DFT results

## NaLiC2 (C2/c), -1.5% biaxial strain in the (001) plane
rev-vdW-DF2 results
calculated energy gap: 3.55 eV

## CaSrNF (R3m), +1% biaxial strain in the (0001) plane
GGA-PBEsol results
mean atomic volume: 17.0 Å^3/atom

## monoclinic C<sub>2</sub>Si<sub>9</sub>Sn (#8), -2% uniaxial deformation along [010]
GFN1-xTB (tight binding) results
calculated energy gap: 0.00 eV

## hexagonal MoReS<sub>2</sub>Se<sub>2</sub> (#187)
PBE+D3(BJ) results
remark: without LO-TO splitting
highest Γ-point phonon frequency: 448 cm-1